When an In atom (bonded to 5 O at 2.07 to 2.26 Å) in amorphous InGaZnO4 (cooled at 3 K/ps) (defect-free, quenched sample 8) is calculated with LAK on r2SCAN geometries (remark: such values missed their lab check, which had only other elements; a learned potential made the glass; the sign means little, as η is near 1), the ¹¹⁵In NMR quadrupolar coupling parameter C_Q is 148 MHz.